Computed values

## TiN(111), with a full layer of O in the places of the next N, and H on one O in three, carrying the product of O-H* + CoCp2 → O-Co(C5H5)* + CpH, reaction Co(C5H5)* + H2 → CoH* + CpH, surface cell area 0.93 nm², p = 10 Pa
transition-state theory on rev-vdW-DF2//r²SCAN+rVV10 results
remark: not checked against measurements; the precursor's own reaction is doubtful; the reference surface isn't in its lowest form
Arrhenius activation energy of the reaction from the adsorbed state (250 °C): 0.51 eV
log10 of the rate constant of the reaction from the adsorbed state in s⁻¹ (250 °C): 4.8
log10 of the reverse rate constant in s⁻¹ (250 °C): 11.1
Arrhenius activation energy of desorption of the gaseous product (250 °C): 1.79 eV
log10 of the rate constant of desorption of the gaseous product in s⁻¹ (250 °C): 0.9
log10 of the reaction probability per collision (250 °C): -17.8